Calculated properties

tetragonal AlK₅S₄ (I-4, No. 82) by r2SCAN => formation enthalpy -1.38 eV atom⁻¹
trigonal TlAlS₂O₈ (P-3, No. 147) by r2SCAN => formation enthalpy -1.86 eV atom⁻¹
alpha-NaNH₂ by r2SCAN => formation enthalpy -0.41 eV atom⁻¹ [experimental value: formation enthalpy = -28.1 kcal/mol (single crystal, 298 K)]
NH4K3I4 (I-43m) by r2SCAN+rVV10 => formation enthalpy -1.08 eV atom⁻¹